Crystal  System  Theory  min. optical phonon freq. at Γ (imag. as negative) [1/cm]
rock salt HfN  (001)-plane biaxial strain: +1.2%  PBEsol  475.6